[HSE06] Pb4HgS5 [I4/mmm]: computed minimum direct energy gap = 1.299 eV
[HSE06] KNa2YCl6 [R3], +1.5% isotropic strain within the (0001) plane: computed minimum direct energy gap = 6.760 eV, strain energy = 1.000 meV per atom, mean in-plane normal stress in the tension-positive convention = 0.469 GPa
[r2SCAN] In4AlP4Sb [Imm2], (001) plane strained biaxially by +3%, remaining dimensions unchanged: computed minimum direct energy gap = 0.458 eV
[M06-HF] orthorhombic bismuth selenide [Pnma], +1.5% isotropic strain within the (001) plane (remark: doubtful: the step to a band edge, which was taken from another method's bands, may not hold here): computed minimum direct energy gap = 5.923 eV; vs measured: unstrained Bi2Se3 (tetradymite, R-3m): band gap 0.27 eV (298 K)